DFT results

AgBiOTe [P4/nmm] was studied in r²SCAN+rVV10, where its net magnetization equals 0.0 μB per atom.
NbRuSi [Ima2] was studied in r2SCAN, where its shear elastic modulus equals 97 GPa and its Young modulus equals 256 GPa.